DFT results

Formula & Symmetry & System & Functional & Calculated E$_{gap}$ [eV] & measured \\
\hline
Pb$_{2}$S$_{3}$ & R-3 & - & vdW-DF-C09 & 0.0 & - \\
ordered Hf$_{0.5}$Zr$_{0.5}$Mo$_{2}$O$_{8}$ & Pm & -0.8% isotropic strain within the (001) plane & CAM-B3LYP & 8.0 & - \\
D019 Fe$_{3}$Ga & - & UUD spin structure & WC & 0.0 & - \\
YCuZnIn$_{2}$ & I4mm & - & PBEsol & 0.0 & - \\
BaYSb & I4/mmm & - & LAK & 0.0 & - \\
Rb2LaSbTe3S & Pm & - & r2SCANh & 2.0 & - \\
carbon disulfide & Pbcn & at p = 6 GPa & HISS & 2.8 & - \\
CaK2Se2 & P-3m1 & - & HSE06 & 2.9 & - \\
ThCr2Si2-type BaCu$_{2}$S$_{2}$ & - & under +3.6% shear between [001] and [100] & PBE0 & 1.5 & unstrained BaCu2S2 (phase not stated): band gap 2.3 eV \\
WMo2O8 & P-3m1 & - & HSE06 & 0.0 & - \\
Ba$_{3}$ZrTi$_{2}$O$_{9}$ & Amm2 & at p = 6 GPa & DD-RSH-CAM & 4.6 & - \\
ordered SnS$_{1.5}$Te$_{0.25}$Se$_{0.25}$ & Pm & in the W$_{4}$S$_{6}$TeSe lattice & HSE06+D3(BJ) & 0.0 & - \\
Lu$_{2}$ScInN & P4/mmm & - & HSE06 & 0.0 & - \\
Mg3PtGa3Ge2 & P-62m & - & r²SCAN & 0.0 & - \\
Hf$_{3}$NbO$_{8}$ & P-4m2 & -1.5% isotropic strain within the (001) plane & r²SCAN & 0.0 & - \\
Mo2FePt9 & P4/mmm & - & HSE12 & 0.0 & - \\